Calculated properties

r²SCAN gives monoclinic BaSmTcN4 (barium samarium technetium nitride) in P2_1/m an effective electron mass in the b direction of 0.93 m₀, an electron effective mass along a direction 5° from [001] of 1.6 m₀ and a conduction-band effective mass 5° off the bc-plane normal of 5.5 m₀.

r²SCAN+rVV10 predicts that monoclinic C9H10AgNO2 in P2_1 has an electron effective mass along a direction 4° from [101] of 3.6 m₀, an effective electron mass in the b direction of 3.6 m₀ and an electron effective mass along a direction 21° from [10−1] of 6.2 m₀.

r²SCAN predicts that orthorhombic sodium metaphosphate in Pnma has an effective electron mass in the b direction of 0.52 m₀, a me* along a of 0.55 m₀ and an electron effective mass along c of 0.55 m₀.

r²SCAN predicts that orthorhombic K2Sb(SO4)F3 in P2_12_12_1 has a me* along a of 1.5 m₀ and an effective electron mass in the b direction of 26 m₀.

r²SCAN+U+rVV10 gives monoclinic CsYCrCl6 (cesium yttrium chromium chloride) in C2 an electron effective mass along a direction 2° from [101] of 9.7 m₀ and an effective electron mass in the b direction of 21 m₀.

r²SCAN+U predicts that tetragonal KUSi2O7 in P4/mbm has an in-plane electron effective mass m*ab of 28 m₀ and an electron effective mass along c of 1.5 m₀.

r²SCAN+rVV10 predicts that monoclinic Cs2CdNp2S6 (cesium cadmium neptunium sulfide) in C2/m has an effective electron mass in the b direction of 4.6 m₀ and a me* along a of 12 m₀.

r²SCAN gives LiLa2RuO6 in P21/c an electron effective mass along a direction 24° from [101] of 1.9 m₀, an effective electron mass in the b direction of 4.0 m₀ and an electron effective mass along a direction 11° from [10−1] of 5.2 m₀.

r²SCAN+rVV10 gives tetragonal CsRb2TaPo4 in I-42m an in-plane electron effective mass m*ab of 1.1 m₀ and an electron effective mass along c of 0.63 m₀.

r²SCAN+U gives triclinic Ba2Ni7F18 (barium nickel fluoride) in P-1 a conduction-band effective mass at 6° from the a axis of 41 m₀.

r²SCAN predicts that orthorhombic ZnVO(AsO4) in Pnma has an effective electron mass in the b direction of 5.8 m₀.

r²SCAN gives monoclinic NaGeTaO5 in C2/c an electron effective mass along a direction 10° from [001] of 0.54 m₀, an effective electron mass in the b direction of 0.90 m₀ and a conduction-band effective mass 10° off the bc-plane normal of 1.1 m₀.

r²SCAN+rVV10 gives monoclinic dithallium tritelluride in C2/c an electron effective mass along a direction 17° from [101] of 0.12 m₀, an effective electron mass in the b direction of 0.26 m₀ and an electron effective mass along a direction 12° from [10−1] of 0.78 m₀.

r²SCAN predicts that hexagonal YNb3Se6 (yttrium niobium selenide) in P6_3/mcm has an in-plane electron effective mass m*ab of 0.59 m₀ and an electron effective mass along c of 0.39 m₀.

Measurements on In2Se3 (phase not stated) find an electron mass of 0.24 m_e. r²SCAN+rVV10 predicts that monoclinic indium sesquiselenide in C2/m has an electron effective mass along a direction 22° from [10−1] of 0.11 m₀, an effective electron mass in the b direction of 0.13 m₀ and an electron effective mass along a direction 8° from [101] of 0.23 m₀.

r²SCAN+rVV10 predicts that orthorhombic Ag2SnTeSe2 in Cmc2_1 has an electron effective mass along c of 0.050 m₀, an effective electron mass in the b direction of 0.064 m₀ and a me* along a of 0.077 m₀.